Calculated properties

Crystal & Case & Method & Remark & Result \\
\hline
gaseous Co(CO)(NO)(thf)⁺ & doublet, cation of: carbonyl(nitrosyl)(tetrahydrofuran)cobalt & ωB97X-D3(BJ) & - & NO Hirshfeld spin population -0.94; Hirshfeld spin population on the tetrahydrofuran ligand 0.05 \\
bare buckled-dimer Ge(100)-p(2×2) surface & band of the symmetric N-C stretch of CH3 bonded to N (the higher in wavenumber of 2 such; 3 modes per cell) at the reacting site after the step Hf(NMe2)4 → Hf(NMe2)3* + NMe2*, lateral cell size 1.3 nm² & r2SCAN+rVV10 & the product may have lower forms & ν̃_harm of the band's lowest-wavenumber component 953 cm^-1; harmonic wavenumber of the highest mode in the band 973 cm^-1; harmonic IR band position for out-of-plane polarization 970 cm^-1; IR frequency in the harmonic approximation, with the E-field along the surface 955 cm^-1 \\
gaseous B(NCO)3 & name: tris(isocyanato)borane & binary-encounter-Bethe (BEB) theory on G0W0 levels//ωB97X-D3(BJ) & not checked against measurements & total electron-impact ionization cross section at 12 eV 0.0453 Å²; total electron-impact ionization cross section at 15 eV 0.995 Å²; total electron-impact ionization cross section at 20 eV 3.38 Å²; total electron-impact ionization cross section at 30 eV 8.03 Å²; total electron-impact ionization cross section at 50 eV 12.8 Å²; total electron-impact ionization cross section at 70 eV 14.4 Å² \\
interstitial N at the coincidence interface of Si-terminated NiSi2(111) with N-terminated TiN(111) & ground-state solute site, one solute per 0.88 nm² of interface, lattice-matched at 7:12 surface cells with a 10.9° twist, TiN strained by -2.8% and -2.8% & DFT (r2SCAN) & an idealized interface, with no sites tried inside the TiN & distance from the N solute to the nearest Si atom 1.69 angstrom; Bader charge on the N solute atom -2.40 e; N solute Voronoi volume 11.4 Å3 \\
clean GaN(10-10) & C atom (in C4H10AlO; bonded to H, O and 2 C) of reacted AlMe2(OiPr) (split into C4H10AlO (on Ga and N) and CH3 (on Ga)), areal coverage of 1.01 per square nanometer & r2SCAN+rVV10 & other products may be lower & bonded C–H distance 1.09 angstrom; bonded C–O distance 1.46 angstrom; d$_{min}$(C–C) 1.51 angstrom; d$_{max}$(C–C) 1.52 angstrom; height above the topmost non-hydrogen atom of the adsorbate-free surface 2.9 angstrom \\
clean MgO(100) surface & ordered monolayer of the thiol C6H6S (R-SH → RS* + H*, R = phenyl, H* on a surface anion) & rev-vdW-DF2 & this kind of calculation missed its lab check; at one density or more, protons moved, so the layer isn't quite the equation's product & surface coverage that minimizes the energy per molecule (out of 3.25, 3.79 and 4.55) 3.25 molecules/nm² \\
amorphous In-Ga-Zn oxide (In:Ga:Zn = 3:2:1) & O atom (bonded to 3 In and 1 Zn; 3.13 Å from the defect) at interstitial H (charge +1; as a hydroxyl; nearest metals Ga at 2.3 Å, Zn at 2.5 Å, Ga at 2.7 Å, In at 2.7 Å and Ga at 3.0 Å) & HSE06 on r2SCAN geometries & such values missed their lab check; a learned potential made the glass & NQCC C_Q for ¹⁷O 2.44 MHz \\
Si(100)-2×1 fully covered by Cl-Si-Si-Cl dimers & one impact of a neutral 75 eV Ar atom, normal incidence (polar angle 0°), aim point 0.1 Å from the centre of the widest inter-atomic gap at the top, impact parameters 1.90 Å to Si 1.2 Å below the top and 0.15 Å to Si 2.5 Å below the top, slab temperature 0 K & r2SCAN molecular dynamics & not checked against measurements; the slab is thin for this impact; one trajectory, not a mean & kinetic energy of the Si ejected from the back 50.16 eV; exit angle of the Si ejected from the back (from the normal) 8 degrees \\